DFT results

Calculations on the clean TaC(100) surface with an adsorbed In_3 cluster (most favorable adsorption geometry found, cluster unreacted with the surface) with r2SCAN+rVV10 (remark: this method missed its lab check) yield an energy gain per atom on clustering of isolated adatoms (positive if clustering is favorable) of 0.29 eV, a dissociation energy for loss of one atom as an isolated adatom of 0.34 eV and an average binding energy per atom of the supported cluster, free-atom reference (positive = bound) of 2.76 eV.
Calculations on a 4-atom Ni cluster on the hydroxylated m-HfO2 (-111) surface, with terminal and bridging OH coverages of 2.3 and 2.3 nm⁻² (most favorable adsorption geometry found, cluster unreacted with the surface) with r2SCAN+rVV10 (remark: this method missed its lab check) yield an energy gain per atom on clustering of isolated adatoms (positive if clustering is favorable) of 0.35 eV, a formation energy per atom with respect to bulk metal of 1.75 eV, an average binding energy per atom of the supported cluster, free-atom reference (positive = bound) of 3.10 eV and an E_2 + E_2 − EN (adsorbed clusters, N the total number of atoms) of 1.20 eV.
Calculations on In_5 cluster on bare TaN(100) with a distorted cubic structure of the substrate (most favorable adsorption geometry found, cluster unreacted with the surface) with RPBE (remark: the same calculation in r2SCAN+rVV10 missed its lab check; a soft, vacancy-free slab, unlike the real crystal) yield an energy gain per atom on clustering of isolated adatoms (positive if clustering is favorable) of 0.24 eV, a dissociation energy for loss of one atom as an isolated adatom of 0.29 eV, an average binding energy per atom of the supported cluster, free-atom reference (positive = bound) of 1.88 eV and an E_3 + E_2 − EN (adsorbed clusters, N the total number of atoms) of 0.17 eV.
With PBEsol, we obtain for a 3-atom Zn cluster on W(110), with half a layer of O in threefold hollows (2×1) (lowest form found, unreacted with the surface) (remark: the same calculation in r2SCAN+rVV10 missed its lab check) an energy gain per atom on clustering of isolated adatoms (positive if clustering is favorable) of 0.23 eV, a dissociation energy for loss of one atom as an isolated adatom of 0.36 eV, a formation energy per atom with respect to bulk metal of 0.28 eV and an average binding energy per atom of the supported cluster, free-atom reference (positive = bound) of 1.30 eV.
With HSE06+D3(BJ)//r2SCAN+rVV10, we obtain for the clean GaAs(110) surface with an adsorbed Re_6 cluster (most favorable adsorption geometry found, cluster unreacted with the surface) (remark: the same calculation in r2SCAN+rVV10 missed its lab check; may include a change of the surface itself; a larger cell may hold a lower, longer shape; rests on an intact structure that is metastable against reacting with the surface) an energy gain per atom on clustering of isolated adatoms (positive if clustering is favorable) of 1.64 eV, an average binding energy per atom of the supported cluster, free-atom reference (positive = bound) of 5.09 eV and an E_4 + E_2 − EN (adsorbed clusters, N the total number of atoms) of 3.00 eV.
With rev-vdW-DF2, we obtain for 2-atom Rh cluster on H-passivated Si(111) with one H per surface Si atom (minimum-energy geometry found, adsorbate–surface reaction allowed) (remark: the same calculation in r2SCAN+rVV10 missed its lab check; an atom lies within the surface; the lowest form lies wholly beneath the top layer; it reacts with the surface, and a lower structure may well be missing) an energy gain per atom on clustering of isolated adatoms (positive if clustering is favorable) of 0.36 eV and a formation energy per atom with respect to bulk metal of 0.92 eV.
With PBEsol, we obtain for an adsorbed nickel cluster of 4 atoms on single-layer MoTe2 (most favorable adsorption geometry found, cluster unreacted with the surface) (remark: the same calculation in r2SCAN+rVV10 missed its lab check; an atom lies within the surface; includes the cost of raising sunken adatoms to the surface; rests on an intact structure that is metastable against reacting with the surface; the flat form isn't level) an energy gain per atom on clustering of isolated adatoms (positive if clustering is favorable) of -0.18 eV.
Calculations on a 4-atom Co cluster on α-cristobalite SiO2(101) with 4.9 Si-H per nm² (lowest form found, unreacted with the surface) with HSE06+D3(BJ)//r2SCAN+rVV10 (remark: the same calculation in r2SCAN+rVV10 missed its lab check; rests on an intact structure that is metastable against reacting with the surface) yield an energy gain per atom on clustering of isolated adatoms (positive if clustering is favorable) of 1.48 eV, an average binding energy per atom of the supported cluster, free-atom reference (positive = bound) of 1.55 eV and an E_2 + E_2 − EN (adsorbed clusters, N the total number of atoms) of 2.21 eV.